r2SCAN+rVV10 with independent particles and HSE06's gap run on hexagonal ordered MgTe0.5S0.5 (space group P63/mmc, No. 194) finished: spread of the onset of absorption between polarisations = 0.02 eV, electronic permittivity by independent particles = 6.50, limiting solar efficiency of a film 500 nm thick = 4.2 %, absorption coefficient at 589 nm = 0.18 per μm
r²SCAN run on Mg2TaN3 (space group C2/m) finished: density = 7.23 g/cm³, energy above competing phases = -205 meV/atom, cohesive energy = 5.61 eV/atom
r2SCAN+U run on rhombohedral Mg3Ni3MnO8 (space group R-3m, No. 166) finished: formation energy = -2.11 eV per atom
r²SCAN run on trigonal Co2Al4O9 (space group P-3c1, No. 165) finished: formation energy = -2.62 eV per atom
HSEsol run on Rh2O3 (space group R-3c) finished: formation energy = -0.95 eV per atom; vs expt.: Rh2O3 (phase not stated): formation enthalpy -383 kJ/mol (298 K)
r²SCAN run on Cs3AlCH2Te2 (space group Pbca) finished: density = 3.95 g/cm³, energy above competing phases = 49 meV/atom, cohesive energy = 3.27 eV/atom
r²SCAN run on cubic LiSc3O3 (space group Pm-3m, No. 221) finished: density = 3.76 g/cm³, energy above competing phases = 118 meV/atom, cohesive energy = 5.82 eV/atom, states at Fermi level = 0.49 per eV per atom
r2SCAN+rVV10 run on trigonal AuBi2 (space group P-3m1, No. 164), (0001) face finished: surface energy = 0.49 J/m²
r²SCAN run on cubic Nb2WRe (space group Fm-3m, No. 225) finished: root-mean-square Fermi velocity = 8.43 10⁵ m/s
r2SCAN+U run on monoclinic Cu2AlO4 (space group P2/m, No. 10) finished: magnetic moment = 0.00 μB per atom
r²SCAN run on CuAu-ordered CuAlSe2 (space group P-4m2, No. 115) finished: density = 4.78 g/cm³, energy above competing phases = 12 meV/atom, cohesive energy = 3.88 eV/atom; vs expt.: CuAlSe2 (chalcopyrite, I-42d): density 4.7 g/cm³
r²SCAN run on BaPd2Ge2 (space group I4/mmm) finished: bulk modulus = 50 GPa
r2SCAN+rVV10 run on LiCu2TaTe4 (space group P-42m) finished: volume = 28.0 Å³ per atom
vdW-DF-cx run on monoclinic MoTe2 (space group P21/m, No. 11) finished: magnetic moment = 0.00 μB per atom
r²SCAN run on trigonal LiVS2 (space group P-3m1, No. 164) (remark: the magnetic order is undecided) finished: largest atomic moment = 1.62 μB, magnetisation = 0.00 T
r²SCAN run on monoclinic TlSbS2 (space group C2/c, No. 15) finished: density = 5.70 g/cm³, energy above competing phases = 18 meV/atom, cohesive energy = 3.04 eV/atom; vs expt.: TlSbS2 (weissbergite, P-1): density 5.79 g/cm³
Meep, on r2SCAN+rVV10 with the gap of HSE06 run on orthorhombic Na3GaP2 (space group Ibam, No. 72) finished: wire-grid extinction ratio at 248 nm = 38.5 dB, wire-grid transmittance at 248 nm = 43 %
r²SCAN run on orthorhombic WSiO5 (space group Pnma, No. 62), (301) face (remark: perhaps lowered by a distortion) finished: surface energy = 1.90 J/m²
r²SCAN run on orthorhombic AuVO3 (space group Fmmm, No. 69) finished: density = 6.34 g/cm³, energy above competing phases = 73 meV/atom, cohesive energy = 5.01 eV/atom, states at Fermi level = 0.05 per eV per atom
HSE run on hexagonal In4Al2S9 (space group P63cm, No. 185), carriers: electrons finished: least vertical distance from the electrons' band to the next, near its edge, in HSE06, up to 5 eV = 0.00 eV, limited density-of-states mass of the electrons in HSE06 = 1.74 mₑ
r²SCAN run on NaBO2 (space group P63/m) finished: shear modulus = 13 GPa, Young's modulus = 35 GPa
r²SCAN run on cubic CaYTe2 (space group Fd-3m, No. 227) finished: density = 5.22 g/cm³, energy above competing phases = 30 meV/atom, cohesive energy = 4.40 eV/atom, states at Fermi level = 0.45 per eV per atom
r²SCAN run on trigonal SrCa2O3 (space group P-3m1, No. 164) finished: volume = 14.9 Å³ per atom
r²SCAN run on rhombohedral MgTi2Ta2N5 (space group R-3m, No. 166) finished: formation energy = -1.58 eV per atom
r²SCAN run on rhombohedral Co3Ga3O8 (space group R-3m, No. 166) finished: shear modulus = 78 GPa, Young's modulus = 208 GPa
r2SCAN+rVV10 run on tetragonal Ba5Zr2Ti2WN10 (space group P4, No. 75) finished: bulk modulus = 114 GPa
r2SCANh run on CuZr2N3 (space group R-3m) finished: formation energy = -1.40 eV per atom
r²SCAN run on L10 CoPt finished: bulk modulus = 230 GPa
r2SCAN+rVV10 run on NiHf3Se6 (space group P63cm) finished: volume = 22.3 Å³ per atom
r²SCAN run on rhombohedral Be3Si4CN6 (space group R3, No. 146) finished: magnetic moment = 0.00 μB per atom
Boltzmann equation in PET-MAD, on a structure that the potential relaxed and DFT didn't run on RbInSn3Ge2 (space group Cmc21), temperature: 300 (remark: without scattering by electrons) finished: mean lattice thermal conductivity at 300 K by the Boltzmann equation in a learned potential = 3.19 W/(m K), lattice thermal conductivity in its best direction at 300 K by the Boltzmann equation in a learned potential = 3.78 W/(m K), lattice thermal conductivity in its worst direction at 300 K by the Boltzmann equation in a learned potential = 2.26 W/(m K), ratio of the best direction's lattice thermal conductivity to the worst's at 300 K by the Boltzmann equation in a learned potential = 1.67, mean lattice thermal conductivity with one isotope of each element at 300 K by the Boltzmann equation in a learned potential = 3.24 W/(m K), lattice thermal conductivity along a at 300 K by the Boltzmann equation in a learned potential = 3.78 W/(m K)
a learned potential, at 300 K with vibrations, on a structure that the potential relaxed and DFT didn't run on tetragonal Y2Zr3W3N12 (space group I41/acd, No. 142) finished: volume at 300 K with vibrations by a learned potential = 13.02 Å³ per atom